First-principles data

1. C7H10ClN in Pca21: r2SCAN+rVV10 calculated band gap 4.41 eV
2. Ca4Ag3Ga in P4/mmm: DFT-r2SCAN volume per atom 24.8 Å³ per atom
3. trigonal PuMgTlBr₆ in P-31c: r2SCAN+rVV10 shifted to the HSE06 gap long-wavelength refractive index 1.80, ion-clamped dielectric constant 3.24, n at 589 nm 1.83, optical birefringence (λ → ∞) 0.025, birefringence value (Δn) at λ = 589 nm 0.028, Abbe's number 36
4. Zr4AgIn in Cmmm: DFT-r2SCAN density of states at the Fermi level 0.96 per eV per atom
5. orthorhombic Zn₆TiMg₅ in Cmmm: DFT-r2SCAN (remark: metallic, and in good metals electrons carry most of the heat) B/G ratio 2.05, longitudinal speed of sound 4.85 km s⁻¹, shear wave velocity 2.64 km s⁻¹, average sound velocity 2.94 km s⁻¹, Θ_D 342 K, minimum lattice thermal conductivity κ_min 0.86 W/(m K)
6. Zr8Sn2Sb in C2/m: DFT-r2SCAN interband ε_2 at 3 eV 15, interband ε_2 at 5 eV 9.6
7. tetragonal ZnCuLa₂ in P4/mmm: DFT-r2SCAN average La Bader charge 1.17 e, average Cu Bader charge -1.21 e, average Zn Bader charge -1.13 e
8. tetragonal PdAgLiCl₆ in P4₂nm: DFT-r2SCAN Ag 4d electron count per atom (filled states) 9.7, normalized first moment of the occupied Ag 4d projected density of states about the VBM -2.35 eV, Pd 4d electron count per atom (filled states) 8.3, normalized first moment of the occupied Pd 4d projected density of states about the VBM -3.78 eV, Cl 3p electron count per atom (filled states) 5.4, normalized first moment of the occupied Cl 3p projected density of states about the VBM -2.40 eV
9. rhombohedral Al₂RhSr₂ in R-3m: DFT-r2SCAN Rh 4d electron count per atom (filled states) 8.6, band center ε_4d − E_F of occupied Rh states -2.65 eV, Al 3p electron count per atom (filled states) 2.5, band center ε_3p − E_F of occupied Al states -2.69 eV
10. trigonal Mg₂AgCs₃Br₈ in P-3m1: r2SCAN+rVV10 energy separation between the two highest valence bands 0.00 eV
11. K2SnBr6 in P21/c: r2SCAN + SOC spin-splitting energy ΔE (VB) 0.00 meV, valence-band spin-splitting strength α_v 0.00 eV Å, magnitude of the conduction-band spin splitting 0.00 meV, conduction-band spin-splitting coefficient α 0.00 eV Å
12. trigonal In₃Ba₉O₂ in P-3m1: DFT-r2SCAN density of states at the Fermi level 0.95 per eV per atom
13. orthorhombic TcMg₃N₄ in Pmn2₁: DFT-r2SCAN density of states at the Fermi level 0.30 per eV per atom
14. orthorhombic GaSF in Pmn2₁: r2SCAN+rVV10 volume per atom 18.9 Å³ per atom
15. tetragonal CuRh₃Ni₄ in I4/mmm: DFT-r2SCAN density of states at the Fermi level 0.80 per eV per atom
16. RbTiIO6 in P312: DFT-r2SCAN formation enthalpy -1.65 eV/atom